LaPdAu11 (C2/m, monoclinic) by DFT-r2SCAN => elastic constant C44 37.2 GPa, elastic constant C55 30.1 GPa, elastic constant C66 24.4 GPa, elastic constant C15 -1.5 GPa, elastic constant C25 -4.7 GPa, elastic constant C35 -1.7 GPa
YSc3O6 (Ia-3, cubic) by DFT-r2SCAN => elastic constant C11 270 GPa, elastic constant C12 128 GPa, elastic constant C44 85.7 GPa